DFT results

Sr4ZnIn (P4/mmm), neutral B interstitial, 24-atom cell
functional: DFT-PBEsol
near-Fermi-level density of states (DOS, window half-width ≈ 0.4 eV): 0.816 states/eV per atom

HfNbVMoO6 (R3, no. 146)
functional: DFT-PBEsol
remark: doubtful
near-Fermi-level density of states (DOS, window half-width ≈ 0.4 eV): 0.428 states/eV per atom
spin polarization near the Fermi level: 58.44 %
largest local magnetic moment (spin contribution): 1.943 Bohr magnetons

HfNbZn2 (P4/mmm, no. 123), Ti at the Hf position, substituted fraction x = 1/8
functional: r2SCAN+SOC
near-Fermi-level density of states (DOS, window half-width ≈ 0.4 eV): 0.577 states/eV per atom

NiSe (P-3m1), neutral Ni vacancy, 36-atom cell
functional: r2SCAN+rVV10
near-Fermi-level density of states (DOS, window half-width ≈ 0.4 eV): 0.843 states/eV per atom

TiTa2Si5Ge (C2, no. 5)
functional: DFT-r2SCAN
near-Fermi-level density of states (DOS, window half-width ≈ 0.4 eV): 0.257 states/eV per atom
energy of mixing ΔE_mix (reference states: TiTa2Ge6 and TiTa2Si6, both in space group C222): 9.165 meV atom⁻¹

Cu2SiTe4 (I-42m, no. 121)
functional: vdW-DF3-opt1
near-Fermi-level density of states (DOS, window half-width ≈ 0.4 eV): 0.609 states/eV per atom

Y2Ni3IrGe4 (P-4m2, no. 115), neutral Ge on the Ni site (4-fold site), periodic cell with 30 atoms
functional: DFT-PBEsol
near-Fermi-level density of states (DOS, window half-width ≈ 0.4 eV): 0.448 states/eV per atom

In7AlPSb7 (Pm), Hg substituting for In (site 6 of 7), 7.14% Hg
functional: DFT-PBEsol
near-Fermi-level density of states (DOS, window half-width ≈ 0.4 eV): 0.406 states/eV per atom

Mn2CuGe (P4/mmm, no. 123), neutral Cu on the Mn site, periodic cell with 32 atoms
functional: DFT-PBEsol
near-Fermi-level density of states (DOS, window half-width ≈ 0.4 eV): 0.619 states/eV per atom
spin polarization near the Fermi level: -11.15 %
total magnetization of the cell: 36.71 Bohr magnetons
largest local magnetic moment (spin contribution): 2.558 Bohr magnetons

CaYPd4Al2 (P-6m2, no. 187), La at the Y position, substituted fraction x = 1/4
functional: DFT-r2SCAN
near-Fermi-level density of states (DOS, window half-width ≈ 0.4 eV): 0.477 states/eV per atom

Zr2TiC3 (I4/mmm), V substituting for Ti, 1 in 5
functional: HSE03
near-Fermi-level density of states (DOS, window half-width ≈ 0.4 eV): 0.145 states/eV per atom

Th3P4-type La3Se4, Ba at the La position, substituted fraction x = 1/12
functional: DFT-r2SCAN
near-Fermi-level density of states (DOS, window half-width ≈ 0.4 eV): 0.681 states/eV per atom

MgHf4InN2 (P-6m2, no. 187)
functional: DFT (LDA)
near-Fermi-level density of states (DOS, window half-width ≈ 0.4 eV): 0.439 states/eV per atom

Hf2TiSi2 (C2/m, no. 12)
functional: DFT-PBEsol
near-Fermi-level density of states (DOS, window half-width ≈ 0.4 eV): 0.655 states/eV per atom

W2TiSi2C5 (P3m1, no. 156), Al at the Si position (site 2 of 2), substituted fraction x = 1/8
functional: TM
near-Fermi-level density of states (DOS, window half-width ≈ 0.4 eV): 0.375 states/eV per atom

Mo3SnS4Se4 (P3m1), P substituting for S (site 2 of 4), 1 in 12
functional: r2SCAN+rVV10
near-Fermi-level density of states (DOS, window half-width ≈ 0.4 eV): 0.188 states/eV per atom

HgBa2CuO4 (P4/mmm)
functional: vdW-DF-cx
near-Fermi-level density of states (DOS, window half-width ≈ 0.4 eV): 0.100 states/eV per atom

CsCl-type TiRu, Hf at the Ru position, substituted fraction x = 1/16
functional: vdW-DF3-opt1
near-Fermi-level density of states (DOS, window half-width ≈ 0.4 eV): 0.493 states/eV per atom

Y3Pd2Ga (P4/mmm)
functional: DFT-PBEsol
near-Fermi-level density of states (DOS, window half-width ≈ 0.4 eV): 0.607 states/eV per atom

Al4NAs3 (C2, no. 5)
functional: DFT-PBEsol
near-Fermi-level density of states (DOS, window half-width ≈ 0.4 eV): 0.149 states/eV per atom

ScAuIn5 (P4/mmm, no. 123), neutral In-site vacancy (12-fold site), periodic cell with 28 atoms
functional: r2SCAN+SOC
near-Fermi-level density of states (DOS, window half-width ≈ 0.4 eV): 0.395 states/eV per atom

Be12Fe (I4/mmm, no. 139)
functional: mTASK
near-Fermi-level density of states (DOS, window half-width ≈ 0.4 eV): 0.168 states/eV per atom

Nb3Mo3Al2C4 (P3m1, no. 156), neutral Mo-site vacancy (site 1 of 3), periodic cell with 48 atoms
functional: DFT-PBEsol
near-Fermi-level density of states (DOS, window half-width ≈ 0.4 eV): 0.448 states/eV per atom

HfWS2Te2 (Cm, no. 8)
functional: rev-vdW-DF2
near-Fermi-level density of states (DOS, window half-width ≈ 0.4 eV): 0.429 states/eV per atom